Q: What does PBE give for monoclinic YBAlN3 (P21, no. 4)?
A: The electron band mass is 0.72 m_0.

Q: What does PBEsol give for rhombohedral Ge3C (R3m, no. 160) (remark: doubtful: it includes the strain energy of another functional's geometry)?
A: The E_f is 0.55 eV/atom.

Task: estimate the LDA result for hexagonal ordered Sn0.5Ge0.5 (P63mc, no. 186) (-2.4% [0001] uniaxial strain).
Answer: lowest zone-centre optic mode frequency (negative when imaginary) 36.75 1/cm

Task: estimate the LDA result for monoclinic Ti3Mo3C5 (Cm, no. 8).
Answer: V/N 10.7 Å3/atom

Task: estimate the LDA result for orthorhombic ordered Cd0.75Zn0.25Te0.5Se0.5 (Cmm2, no. 35) (+1.5% [010] uniaxial strain).
Answer: electron band mass 0.05 m_0

Task: estimate the LDA result for trigonal TiSiC2 (P3m1, no. 156).
Answer: electron band mass 0.86 m_0

Q: What does CHGNet 0.3.0 (machine-learned potential) give for trigonal PtHgIn (P3m1, no. 156) (-3.6% (0001) biaxial strain, out-of-plane dimension fixed)?
A: The E_strain is 33.00 meV/atom and the mean biaxial stress (tension positive) is -7.040 GPa.

Q: What does PET-OMAD-S (machine-learned potential) give for a two-dimensional crystal of Ca2CuO2Br2?
A: The lowest zone-centre optic mode frequency (negative when imaginary) is 55.67 1/cm.